HSE06 gives orthorhombic InGaAl₃As₅ [Imm2, No. 44] a V/N of 24.0 A^3/atom.
r²SCAN+D3(BJ) predicts that rhombohedral Pt₅Pd₃ [R3̄m, No. 166] has a formation energy per atom of -0.04 eV/atom.